First-principles data

Compound; Space group; Case; Method; Remark; Mean N–Si distance over 3 neighbors of the defect N atom in a 64-site cell with one k-point [angstrom]
diamond cubic Si; Fd-3m, #227; gold-nitrogen pair (Au_Si–N_Si), charge state 0, C_3v symmetry; HSE06 at r²SCAN's lattice; "the ground state's spin is unsure; another spin is lower in r2SCAN"; 1.854